When Pt [Im-3m] is calculated with PBE+SOC (remark: doubtful: it includes the strain energy of another functional's geometry), the total energy with respect to the face-centered cubic phase is 111.4 meV/atom.

We ran r²SCAN+D3(BJ) on body-centered cubic aluminum (remark: doubtful) and found that its total energy with respect to the face-centered cubic phase is 126.6 meV/atom.

When Ag [I4/mmm] is calculated with RPBE (remark: doubtful: it includes the strain energy of another functional's geometry), the total energy with respect to the face-centered cubic phase is 22.39 meV/atom.

We ran PBE on hcp calcium (relaxed from Cmcm) (remark: doubtful: it includes the strain energy of another functional's geometry) and found that its total energy with respect to the face-centered cubic phase is -0.69 meV/atom.